Calculated properties

DFT-HSE06 predicts that ZrTiSi [P4/nmm] (remark: doubtful: it includes the strain energy of another functional's geometry) has an E − E(P6̄2m) of 42.81 meV per atom.

DFT-HSE06 gives Ti2Ge [P4/nmm] (remark: doubtful: it includes the strain energy of another functional's geometry) an E − E(P6̄2m) of 62.59 meV per atom.